Calculated properties

At the PBEsol on r2SCAN geometries level, Cu on C's site in NbC (Fm-3m) (remark: not checked against measurements; the ideal crystal is unstable in this method) shows a heat of solution of copper (references: bulk Cu, diamond-phase carbon) of 2.41 eV. According to PBE0-D3(BJ) on r2SCAN+rVV10 geometries, one CO2 molecule in amorphous SiCN:H with a hydrogen content of 21 at.% (simulation cell Si46N32C26H28) (site of lowest insertion energy in one supercell, nearest atom of the unperturbed glass 2.24 Å from its center, tightest contact O–H 2.27 Å) (remark: not checked against measurements; the glass is a bond-switching model; bonds of the glass change; for the intact gas, which may also react with the glass; counted from a lower form of the glass) has a solution energy (relative to the free gas, negative if bound) of -0.41 eV. According to RPBE on rescaled r2SCAN geometries, the V_C–O complex in WC (P-6m2) (O adjacent to 6 W and 8 C, including the cost of creating the C vacancy, relative to gas-phase O2 and pure carbon) (remark: not checked against measurements) has a solution energy without ZPE correction of -1.35 eV and an impurity solution energy after r2SCAN zero-point correction of -1.31 eV. At the optB86b-vdW on r2SCAN geometries level, the Zn_i defect in NiSi (Pnma) (remark: not checked against measurements; it pushes an atom of Ni off its site) shows an impurity formation energy of Zn with μ_Zn = E_bulk(Zn) of 2.29 eV. At the DFT (r2SCAN) level, Ag_i in amorphous Ru70Ta30 (relaxation started from the biggest holes in the network, averaged over sites) (remark: not checked against measurements; a learned potential made the glass) shows a solution energy with bulk silver as the reference state of 1.53 eV and a solution energy at the easiest hop's saddle against bulk Ag of 3.31 eV. According to DFT (r2SCAN), Ru_i in amorphous Ta2O5 (total cell charge 0, mean over cells of the lowest-energy site) (remark: not checked against measurements; a learned potential made the glass) has a solution energy with bulk ruthenium as the reference state of 2.50 eV and a solution energy with a gas-phase Ru atom as reference of -3.77 eV. According to RPBE on rescaled r2SCAN geometries, the V_N–Cl complex in TiN (Fm-3m) (Cl neighbouring 6 Ti and 12 N, vacancy creation included, Cl from HCl precursor giving off H2, N removed to its elemental phase) (remark: not checked against measurements) has a solution energy without ZPE correction of 4.97 eV and an impurity solution energy after r2SCAN zero-point correction of 4.99 eV. According to PBEsol on r2SCAN geometries, Sc_i in amorphous Si3N4 (charge q = +1, EF − E_VBM = Eg/2, mean of the per-cell minimum-energy sites) (remark: not checked against measurements; a learned potential made the glass; the guest binds to a flaw of the glass in some cells; the glass settled further in some cells) has a solution energy with bulk scandium as the reference state of -1.97 eV and a solution energy with a gas-phase Sc atom as reference of -6.50 eV. According to PBEsol on r2SCAN geometries, Ru on N's site in Ti2N (P42/mnm) (rich limits set by the pure elements or spontaneous vacancies, ignoring other compounds) (remark: not checked against measurements) has a solution energy of Ru under Ti-rich conditions, relative to bulk Ru of 3.15 eV and a solution energy of Ru under N-rich conditions, relative to bulk Ru of 7.57 eV. At the PBEsol on rescaled r2SCAN geometries level, interstitial O in CoSi (P213) (most stable site, O next to 2 Si and 2 Co, O taken from H2O with release of H2) (remark: not checked against measurements) shows a solution energy without ZPE correction of 3.81 eV and an impurity solution energy after r2SCAN zero-point correction of 3.63 eV. At the PBEsol on r2SCAN geometries level, the Cu_C defect in TaC (Fm-3m) (remark: not checked against measurements) shows a heat of solution of copper (references: bulk Cu, diamond-phase carbon) of 3.12 eV. At the r2SCAN+rVV10 level, one N2 molecule in amorphous phase of AlN (site of lowest insertion energy in one supercell, nearest atom of the unperturbed glass 2.27 Å from its center, tightest contact N–Al 2.11 Å) (remark: not checked against measurements; a learned potential made the glass; for the intact gas, which may also react with the glass; the gas is partly an ion, which semilocal DFT favours) shows a solution energy (relative to the free gas, negative if bound) of 3.01 eV and a zero-point vibrational energy (ZPVE) correction to the solution energy of 0.07 eV.